First-principles data

HSE predicts that CsLa3O5 (Pnma) has a computed min. direct gap of 5.02 eV and a computed band gap including spin-orbit coupling of 4.91 eV.
HSE gives C3H4O2N2 (C2/c) a computed min. direct gap of 5.56 eV.
r²SCAN+rVV10 predicts that Ca2GdO3 (P-3m1) has a D_calc of 5.71 g/cm3, a decomposition energy (negative if stable) of 58 meV atom⁻¹, a cohesive energy per atom of 6.05 eV atom⁻¹ and a density of states at the Fermi level of 0.17 per eV per atom.
derived from HSE06, and from the study of doping limits (r²SCAN, against HSE06's band edges) gives MgGeP2 (I-42d) a width of the Fermi-level window between the doping limits of 1.53 eV.